PBEsol ΔSCF on r2SCAN+rVV10 geometries gives a P atom (in PH2; bonded to 2 H, and to 3 Ru of the surface) of reacted PH3 (split into PH2 (on Ru) and H (on Ru)) on (0001) face of ruthenium with 25% of its hcp hollows filled by oxygen in a 2×2 superstructure (adsorption density 0.99 nm⁻²) (remark: its lab check passed, but had no case like this; other products may be lower) a core-level P 2p3/2 binding energy (from the Fermi level, calibrated to one measured line) of 129.57 eV. r2SCAN ΔSCF on r2SCAN+rVV10 geometries gives a surface P atom (bonded to 3 In, and to Ga of the adsorbate; 0.3 Å below the adsorbate-free surface's top heavy atom) beside reacted GaMe3 (split into C2H6Ga (on P) and CH3 (on In)) on clean InP(110) (adsorption density 0.68 nm⁻²) (remark: its lab check passed, but had no case like this; other products may be lower) a core-level P 2p3/2 binding energy (from the vacuum level of the adsorbate-free surface, calibrated to one measured line) of 133.61 eV, a core-level P 2p3/2 binding-energy shift (relative to the substrate's own line) of 0.29 eV, an initial-state part of the P 2p3/2 shift (relative to the substrate's own line) of 0.03 eV and a final-state (screening) part of the P 2p3/2 shift (relative to the substrate's own line) of 0.26 eV. HSE06 ΔSCF on r2SCAN+rVV10 geometries gives a P atom (bonded to 3 F and Ni; one of 4 alike) of gaseous tetrakis(trifluorophosphine)nickel (Ni(PF3)4) (isolated molecule) (remark: its lab check passed, but lacked some of these elements) a core-level P 2p3/2 binding energy (from the vacuum level, calibrated to one measured line) of 141.40 eV and a core-level P 2p3/2 binding-energy shift (relative to P bonded to 3 H in gaseous PH3) of 4.36 eV. HSE06 ΔSCF predicts that the mean line of the regular P atoms inside the InP in a stack of Al2O3 film on the In-terminated InP(001) substrate (remark: one small model of the interface) has a core-level P 2p3/2 binding energy (from the valence band maximum of InP, calibrated to one measured line) of 127.65 eV.